First-principles data

- BiNO<sub>4</sub> in Aem2, neutral oxygen monovacancy (site 1 of 3), 48-atom cell: PBEsol theoretical max. energy gap near E<sub>F</sub> 1.532 eV, theoretical energy gap between occupied and unoccupied states 1.532 eV